formula  space group  functional  surface energy per unit area [J/m^2]
rhombohedral Be2O4Si(01-12) slab  R-3  r²SCAN  1.4